{"compound": "lone magnesium atom on a free-standing one-layer 1T-PtSe2 membrane with one missing Se atom in the top face", "system": "as adsorbed, incident from above, supercell with 47 atoms in the sheet", "method": "r²SCAN+rVV10", "highest occupied eigenvalue aligned to the electrostatic vacuum potential on the atom's side [eV]": -5.28, "LUMO energy relative to the vacuum level on the atom's side [eV]": -4.71}
{"compound": "single Au atom on freestanding 1H-WS2 monolayer with two adjacent S vacancies in the top S layer", "system": "as adsorbed, incident from above, supercell with 79 atoms in the sheet", "method": "HSE06+rVV10 on r²SCAN+rVV10 geometries", "highest occupied eigenvalue aligned to the electrostatic vacuum potential on the atom's side [eV]": -5.09, "LUMO energy relative to the vacuum level on the atom's side [eV]": -4.36}
{"compound": "one Fe adatom on free-standing monolayer 1H-MoS2 with three vacant S columns around one ring", "system": "adsorption site, 75-atom periodic sheet", "method": "HSE06+rVV10 on r²SCAN+rVV10 geometries", "highest occupied eigenvalue aligned to the electrostatic vacuum potential on the atom's side [eV]": -5.91, "LUMO energy relative to the vacuum level on the atom's side [eV]": -5.04}
{"compound": "one Ti atom on free-standing monolayer 1H-MoSe2 with a vacancy of one Mo and three of its Se neighbours (cut from the upper face)", "system": "where it lands from above, in a periodic sheet of 77 atoms", "method": "r²SCAN+rVV10", "highest occupied eigenvalue aligned to the electrostatic vacuum potential on the atom's side [eV]": -5.44, "LUMO energy relative to the vacuum level on the atom's side [eV]": -4.84}
{"compound": "one Sr atom on free-standing monolayer h-BN with a single B vacancy", "system": "where it lands, in a periodic sheet of 71 atoms", "method": "HSE06+rVV10 on r²SCAN+rVV10 geometries", "highest occupied eigenvalue aligned to the electrostatic vacuum potential on the atom's side [eV]": -4.65, "LUMO energy relative to the vacuum level on the atom's side [eV]": -3.34}
{"compound": "one Rh adatom on free-standing monolayer h-BN with a four-atom hole (one N and its three neighbours) whose 6 rim atoms each carry one H", "system": "adsorption site, 74-atom periodic sheet", "method": "HSE06+rVV10 on r²SCAN+rVV10 geometries", "highest occupied eigenvalue aligned to the electrostatic vacuum potential on the atom's side [eV]": -4.93, "LUMO energy relative to the vacuum level on the atom's side [eV]": -2.50}
{"compound": "K adatom on a free-standing 1H-MoS2 monolayer with two neighbouring V_S2 column vacancies, top and bottom S missing in each", "system": "adsorption site, 77-atom periodic sheet", "method": "HSE06+rVV10 on r²SCAN+rVV10 geometries", "highest occupied eigenvalue aligned to the electrostatic vacuum potential on the atom's side [eV]": -5.26, "LUMO energy relative to the vacuum level on the atom's side [eV]": -4.07}
{"compound": "W adatom on free-standing 1T-phase PtSe2 monolayer with a single Pt monovacancy", "system": "as adsorbed, incident from above, supercell with 47 atoms in the sheet", "method": "HSE06+rVV10 on r²SCAN+rVV10 geometries", "highest occupied eigenvalue aligned to the electrostatic vacuum potential on the atom's side [eV]": -5.70, "LUMO energy relative to the vacuum level on the atom's side [eV]": -4.36}
{"compound": "1H-WSe2 monolayer, free-standing, with one top-side Se point vacancy and one Cr atom", "system": "as adsorbed, incident from above, supercell with 80 atoms in the sheet", "method": "r²SCAN+rVV10", "highest occupied eigenvalue aligned to the electrostatic vacuum potential on the atom's side [eV]": -4.77, "LUMO energy relative to the vacuum level on the atom's side [eV]": -4.20}
{"compound": "lone hafnium adatom on suspended monolayer 1H-MoS2 with one oxygen dopant replacing an S atom of the upper face", "system": "as adsorbed, incident from above, supercell with 81 atoms in the sheet", "method": "r²SCAN+rVV10", "highest occupied eigenvalue aligned to the electrostatic vacuum potential on the atom's side [eV]": -4.47, "LUMO energy relative to the vacuum level on the atom's side [eV]": -4.09}
{"compound": "lone antimony (Sb) atom on free-standing monolayer hexagonal BN with a single B vacancy whose 3 surrounding atoms are O-substituted", "system": "adsorption site, 71-atom periodic sheet", "method": "r²SCAN+rVV10", "highest occupied eigenvalue aligned to the electrostatic vacuum potential on the atom's side [eV]": -5.43, "LUMO energy relative to the vacuum level on the atom's side [eV]": -2.92}
{"compound": "isolated Ta atom on free-standing monolayer 1H-MoS2 containing a tilt grain boundary of misorientation angle 21.8° made of 5- and 7-membered rings with Mo-Mo homoelemental bonds", "system": "adsorption site, 120-atom periodic sheet", "method": "HSE06+rVV10 on r²SCAN+rVV10 geometries", "remark": "the cell has a second, opposite boundary", "highest occupied eigenvalue aligned to the electrostatic vacuum potential on the atom's side [eV]": -5.69, "LUMO energy relative to the vacuum level on the atom's side [eV]": -4.93}
{"compound": "one Pt atom on free-standing monolayer h-BN with a single B vacancy, at 6% biaxial tension", "system": "adsorption site, 71-atom periodic sheet", "method": "HSE06+rVV10 on r²SCAN+rVV10 geometries", "highest occupied eigenvalue aligned to the electrostatic vacuum potential on the atom's side [eV]": -5.52, "LUMO energy relative to the vacuum level on the atom's side [eV]": -3.79}
{"compound": "single Bi atom on freestanding 1H-WS2 monolayer with two adjacent S vacancies in the top S layer", "system": "as adsorbed, incident from above, supercell with 79 atoms in the sheet", "method": "r²SCAN+rVV10", "highest occupied eigenvalue aligned to the electrostatic vacuum potential on the atom's side [eV]": -5.62, "LUMO energy relative to the vacuum level on the atom's side [eV]": -5.22}
{"compound": "Al adatom on a free-standing 1H-WS2 monolayer with two neighbouring V_S2 column vacancies, top and bottom S missing in each", "system": "adsorption site, 77-atom periodic sheet", "method": "HSE06+rVV10 on r²SCAN+rVV10 geometries", "highest occupied eigenvalue aligned to the electrostatic vacuum potential on the atom's side [eV]": -5.89, "LUMO energy relative to the vacuum level on the atom's side [eV]": -4.78}
{"compound": "one Ga atom on free-standing monolayer 1H-WSe2 with one W vacancy", "system": "where it lands from above, in a periodic sheet of 80 atoms", "method": "HSE06+rVV10 on r²SCAN+rVV10 geometries", "highest occupied eigenvalue aligned to the electrostatic vacuum potential on the atom's side [eV]": -5.40, "LUMO energy relative to the vacuum level on the atom's side [eV]": -4.50}
{"compound": "one Y atom on free-standing pristine monolayer 1T-PtSe2", "system": "where it lands, in a periodic sheet of 48 atoms", "method": "HSE06+rVV10 on r²SCAN+rVV10 geometries", "highest occupied eigenvalue aligned to the electrostatic vacuum potential on the atom's side [eV]": -5.04, "LUMO energy relative to the vacuum level on the atom's side [eV]": -4.21}
{"compound": "lone manganese adatom on suspended monolayer 1H-WS2 with one oxygen dopant replacing an S atom of the upper face", "system": "as adsorbed, incident from above, supercell with 81 atoms in the sheet", "method": "HSE06+rVV10 on r²SCAN+rVV10 geometries", "highest occupied eigenvalue aligned to the electrostatic vacuum potential on the atom's side [eV]": -4.18, "LUMO energy relative to the vacuum level on the atom's side [eV]": -3.80}
{"compound": "1H-MoSe2 monolayer, free-standing, with one top-side Se point vacancy and one Sb atom", "system": "as adsorbed, incident from above, supercell with 80 atoms in the sheet", "method": "r²SCAN+rVV10", "highest occupied eigenvalue aligned to the electrostatic vacuum potential on the atom's side [eV]": -5.50, "LUMO energy relative to the vacuum level on the atom's side [eV]": -5.26}
{"compound": "Ru adatom on a free-standing 1H-MoS2 monolayer with two neighbouring V_S2 column vacancies, top and bottom S missing in each", "system": "adsorption site, 77-atom periodic sheet", "method": "HSE06+rVV10 on r²SCAN+rVV10 geometries", "highest occupied eigenvalue aligned to the electrostatic vacuum potential on the atom's side [eV]": -5.76, "LUMO energy relative to the vacuum level on the atom's side [eV]": -4.85}
{"compound": "one Zr atom on free-standing monolayer 1H-MoS2 with Nb in place of one Mo", "system": "where it lands, in a periodic sheet of 81 atoms", "method": "r²SCAN+rVV10", "highest occupied eigenvalue aligned to the electrostatic vacuum potential on the atom's side [eV]": -4.05, "LUMO energy relative to the vacuum level on the atom's side [eV]": -3.81}
{"compound": "Li adatom on free-standing 1H-WSe2 monolayer with a W monovacancy", "system": "as adsorbed, incident from above, supercell with 80 atoms in the sheet", "method": "HSE06+rVV10 on r²SCAN+rVV10 geometries", "highest occupied eigenvalue aligned to the electrostatic vacuum potential on the atom's side [eV]": -5.06, "LUMO energy relative to the vacuum level on the atom's side [eV]": -4.32}
{"compound": "one Cr atom on free-standing monolayer 1H-MoS2 with two neighbouring S vacancies in the upper face", "system": "where it lands from above, in a periodic sheet of 79 atoms", "method": "HSE06+rVV10 on r²SCAN+rVV10 geometries", "highest occupied eigenvalue aligned to the electrostatic vacuum potential on the atom's side [eV]": -5.77, "LUMO energy relative to the vacuum level on the atom's side [eV]": -4.61}
{"compound": "single Ag atom on freestanding monolayer 1H-MoS2 with a top-and-bottom S pair both substituted by O", "system": "adsorption site, 81-atom periodic sheet", "method": "r²SCAN+rVV10", "highest occupied eigenvalue aligned to the electrostatic vacuum potential on the atom's side [eV]": -4.51, "LUMO energy relative to the vacuum level on the atom's side [eV]": -4.32}
{"compound": "single Bi adatom on suspended monolayer 1H (trigonal prismatic) MoS2 with one Mo site occupied by Nb", "system": "adsorption site, 81-atom periodic sheet", "method": "r²SCAN+rVV10", "highest occupied eigenvalue aligned to the electrostatic vacuum potential on the atom's side [eV]": -5.59, "LUMO energy relative to the vacuum level on the atom's side [eV]": -4.34}
{"compound": "isolated indium atom on a free-standing hexagonal BN monolayer with a quadruple vacancy, formed by removing one N atom and the three atoms bonded to it", "system": "adsorption site, 68-atom periodic sheet", "method": "HSE06+rVV10 on r²SCAN+rVV10 geometries", "highest occupied eigenvalue aligned to the electrostatic vacuum potential on the atom's side [eV]": -6.39, "LUMO energy relative to the vacuum level on the atom's side [eV]": -5.42}
{"compound": "Co single atom on pristine 1H-phase MoSe2 monolayer, free-standing", "system": "adsorption site, 81-atom periodic sheet", "method": "HSE06+rVV10 on r²SCAN+rVV10 geometries", "highest occupied eigenvalue aligned to the electrostatic vacuum potential on the atom's side [eV]": -4.53, "LUMO energy relative to the vacuum level on the atom's side [eV]": -3.72}
{"compound": "Ga/GaSe monolayer with one upper-face Se monovacancy (one Ga atom, no substrate)", "system": "as adsorbed, incident from above, supercell with 63 atoms in the sheet", "method": "r²SCAN+rVV10", "highest occupied eigenvalue aligned to the electrostatic vacuum potential on the atom's side [eV]": -5.19, "LUMO energy relative to the vacuum level on the atom's side [eV]": -4.42}
{"compound": "one Ni atom on free-standing pristine monolayer h-BN, at 2% biaxial tension", "system": "adsorption site, 72-atom periodic sheet", "method": "HSE06+rVV10 on r²SCAN+rVV10 geometries", "highest occupied eigenvalue aligned to the electrostatic vacuum potential on the atom's side [eV]": -4.56, "LUMO energy relative to the vacuum level on the atom's side [eV]": -2.26}
{"compound": "one Co atom on free-standing monolayer 1H-MoTe2 with O in place of one Te of the upper face", "system": "where it lands from above, in a periodic sheet of 63 atoms", "method": "r²SCAN+rVV10", "highest occupied eigenvalue aligned to the electrostatic vacuum potential on the atom's side [eV]": -5.04, "LUMO energy relative to the vacuum level on the atom's side [eV]": -4.14}
{"compound": "one K atom on free-standing monolayer h-BN with a divacancy", "system": "where it lands, in a periodic sheet of 70 atoms", "method": "HSE06+rVV10 on r²SCAN+rVV10 geometries", "highest occupied eigenvalue aligned to the electrostatic vacuum potential on the atom's side [eV]": -5.26, "LUMO energy relative to the vacuum level on the atom's side [eV]": -2.51}
{"compound": "one Al atom on free-standing monolayer 1H-MoSe2 with two Se vacancies, one in each face and as close as they can be", "system": "where it lands, in a periodic sheet of 79 atoms", "method": "r²SCAN+rVV10", "highest occupied eigenvalue aligned to the electrostatic vacuum potential on the atom's side [eV]": -5.07, "LUMO energy relative to the vacuum level on the atom's side [eV]": -4.52}